Calculated properties

With r²SCAN, we obtain for SrPdCuSi2 (I-4m2) a field gradient Vzz (Sr) of -0.01 ×10²¹ V/m², a field gradient Vzz (Pd) of 2.38 ×10²¹ V/m², a field gradient's asymmetry (Pd) of 0.00, a quadrupole coupling size (Pd) of 37.9 MHz, a highest NQR line (Pd) of 11.4 MHz and a field gradient Vzz (Cu) of 0.71 ×10²¹ V/m².

With r²SCAN, we obtain for Gd$_{6}$ZnSi$_{2}$S$_{14}$ (P3) an energy above hull of 0.0 meV/atom, a cohesive energy of 5.15 eV/atom and a density of 5.16 g/cm³.

Calculations on Mg$_{3}$CuZn$_{8}$ (R3m) with r²SCAN yield an absorption of a small sphere in water (400 to 700 nm) of 6.9 μm²/μm³ and an absorption of a small sphere in water (700 to 1350 nm) of 2.7 μm²/μm³.

With r²SCAN+rVV10, we obtain for CrGeTe$_{3}$ (R-3) a quadrupole coupling size (Ge) of 27.3 MHz, a highest NQR line (Ge) of 4.55 MHz, a field gradient Vzz (Te) of 41.4 ×10²¹ V/m² and a field gradient's asymmetry (Te) of 0.27.

Calculations on Mn$_{2}$MoSe$_{4}$ (P1) with r²SCAN yield a bulk over shear modulus of 1.60, a longitudinal sound speed of 3.23 km/s, a transverse sound speed of 1.89 km/s, a mean sound speed of 2.09 km/s, a Debye temperature of 222 K and a minimum lattice thermal conductivity of 0.49 W/(m K).

With r²SCAN, we obtain for Nd$_{2}$H$_{2}$SeS (P-3m1) (remark: 4f levels left out) an energy above hull of 1 meV/atom and a density of 6.25 g/cm³.

Calculations on Ga2Se5 (I4/m) with r²SCAN+rVV10 yield a bulk modulus of 30 GPa.

Calculations on CdSnCl$_{4}$ (P2/m) with r²SCAN+rVV10 yield a field gradient Vzz (Cd) of 2.40 ×10²¹ V/m², a field gradient's asymmetry (Cd) of 0.60, a field gradient Vzz (Sn) of 3.64 ×10²¹ V/m² and a field gradient's asymmetry (Sn) of 0.75.

With r²SCAN, we obtain for VAu3 (P4/nmm) a shear modulus of 32.9 GPa, a Young's modulus of 91.2 GPa, a Poisson ratio of 0.39, a density of 15.7 g/cm³, a hydrostatic bulk modulus of 131 GPa and a universal anisotropy index of 6.0.

Calculations on Mg$_{2}$Co$_{2}$Ga (P4/mbm) with r²SCAN+SOC yield a magnetic anisotropy constant of 0.15 MJ/m³ and a magnetic anisotropy energy of 0.035 meV per magnetic atom.

With r²SCAN, we obtain for Nb$_{3}$W$_{2}$Mo (Cmmm) a states at Fermi level with spin-orbit coupling of 0.55 per eV per atom.

With r²SCAN, we obtain for ScCuSi$_{2}$ (Cmcm) a shear modulus of 58.8 GPa, a Young's modulus of 151 GPa, a Poisson ratio of 0.29, a density of 4.44 g/cm³, a hydrostatic bulk modulus of 115 GPa and a universal anisotropy index of 0.22.

With r²SCAN, we obtain for YPt$_{2}$B$_{2}$C (I4/mmm) an interband ε2 (3 eV) of 13 and an interband ε2 (5 eV) of 7.8.

Calculations on CsKMoSe$_{4}$ (P2$_{1}$/m) with r²SCAN+rVV10 yield an energy of formation of -1.00 eV/atom.

With r²SCAN, we obtain for CrCo$_{2}$Ni (R-3m) a mean Bader charge (Cr) of 0.78 e, a mean Bader charge (Co) of -0.22 e and a mean Bader charge (Ni) of -0.35 e.

With r²SCAN, we obtain for FePt$_{6}$Cu (P4/mmm) (remark: metallic, and in good metals electrons carry most of the heat) a bulk over shear modulus of 2.89, a longitudinal sound speed of 4.42 km/s, a transverse sound speed of 2.15 km/s, a mean sound speed of 2.42 km/s, a Debye temperature of 295 K and a minimum lattice thermal conductivity of 0.82 W/(m K).